Calculated properties

Sn7Ge6Si3 (P3m1)
functional: DFT (r2SCAN)
a-axis length: 4.243 Å
c-axis length: 28.14 Å

Ag1 As4 Cu3 La2 (C222), point defect Zn<sub>As</sub> (site 2 of 3), 1 out of 12
functional: DFT (PBEsol)
electronic density of states near the Fermi level (within about 0.4 eV): 0.222 states/eV per atom

As1 Mo2 S2 (010) (P2<sub>1</sub>/m), 7.9 Å thin film
functional: DFT (r2SCAN)
surface energy per unit area: 1.23 J m-2

Y3PSe2 (P-3m1)
functional: DFT (PBEsol)
incompressibility: 87 GPa